DFT results

crystal & system & method & remark & Co 2p3/2 binding energy (referenced to the Fermi level, calibrated to one measured line) [eV] \\
\hline
bare Co(0001) slab & surface Co atom (bonded to 9 Co, and to Cl of the adsorbate; level with the adsorbate-free surface's top heavy atom; one of 3 alike) beside reacted MoO2Cl2 (split into ClMoO2 (on Co) and Cl (on Co)), surface coverage 1.19 nm⁻² & PBEsol ΔSCF on r2SCAN+rVV10 geometries & its lab check passed, but had no case like this; its calibration, in a metal, may not carry over; other products may be lower; about the mean of a spin-split line & 778.14 \\